DFT results

r2SCAN predicts that AgPtCuAl₅ in P4mm, tetragonal has a near-Fermi-level density of states (DOS, window half-width ≈ 0.2 eV) of 0.273 states/eV per atom.
r2SCAN0 gives In3Ga2BAs6 in P3m1 (remark: doubtful: the run may have ended in a false, metastable or unconverged electronic or spin state) a theoretical minimum direct band gap of 0.565 eV.